Simulation summary

DFT-r2SCAN predicts that Sr2Pt7O18 (#2) has a 24 component of the elastic stiffness tensor in Voigt notation of -26.9 GPa, a 25 component of the elastic stiffness tensor in Voigt notation of -5.2 GPa, a 26 component of the elastic stiffness tensor in Voigt notation of -17.6 GPa, a 34 component of the elastic stiffness tensor in Voigt notation of -1.5 GPa, a 35 component of the elastic stiffness tensor in Voigt notation of -17.9 GPa and a 36 component of the elastic stiffness tensor in Voigt notation of 11.3 GPa. DFT-HSE06 gives PbNiF6 (#148) a calculated E_gap of 3.13 eV. r²SCAN+U gives RaV2(P2O7)2 (#2) a P–O nearest-neighbor distance of 1.50 Å, a V–O nearest-neighbor distance of 1.95 Å and a Ra–O nearest-neighbor distance of 2.84 Å. DFT-r2SCAN gives Y2AuGe (#38) a 44 component of the elastic stiffness tensor in Voigt notation of 37.5 GPa, a 55 component of the elastic stiffness tensor in Voigt notation of 60.3 GPa and a 66 component of the elastic stiffness tensor in Voigt notation of 70.2 GPa. DFT-r2SCAN gives Ba3Ca12Mg (#123) a calculated E_gap of 0.00 eV. r²SCAN+rVV10 gives Cs2LiSnBr5 (#36) a V/N of 36.1 Å^3/atom. DFT-r2SCAN predicts that BaNb3S6 (#193) has an unscreened Drude plasma frequency ħω_p of 1.93 eV, a lowest principal unscreened plasma frequency of 0.32 eV, a lowest plasmon energy of 0.75 eV, a width Δ(ħω) of the transparency band above the plasmon of 1.10 eV, a total solar absorptance of an opaque surface of 71 % and a visible light transmittance of a 10 nm film of 46 %. DFT-r2SCAN gives Fe2VS4 (Cm) a distance to the convex hull of 47 meV/atom, an atomization energy per atom of 4.45 eV/atom and a D_calc of 4.17 g cm⁻³. DFT-r2SCAN predicts that KNa3RuO5 (#12) has an average net Bader charge per K atom of 0.84 e, an average net Bader charge per Na atom of 0.87 e, an average net Bader charge per Ru atom of 2.14 e and an average net Bader charge per O atom of -1.12 e. r²SCAN+rVV10 gives Mg(ClO4)2·2H2O (#12) a dE_g/dP of 87.9 meV/GPa, a calculated dE_g/d ln V of -1.61 eV, a calculated direct band gap deformation potential ∂E_g,dir/∂ln V of -2.26 eV and a bulk modulus under hydrostatic loading of 18.3 GPa. DFT-r2SCAN predicts that Pd6PtAu5 (#65) has a density of states at the Fermi level with spin-orbit coupling of 0.87 per eV per atom. r²SCAN+rVV10 gives Tl3LaAc2Te6 (#12) an average atomic basin volume of thallium from Bader analysis of 33.4 Å³, an average atomic basin volume of lanthanum from Bader analysis of 24.1 Å³, an average atomic basin volume of actinium from Bader analysis of 27.7 Å³ and an average atomic basin volume of tellurium from Bader analysis of 47.9 Å³.